Simulation summary

r2SCAN gives Cd₇Th₆ (#55) a calculated band gap with spin-orbit coupling of 0.00 eV.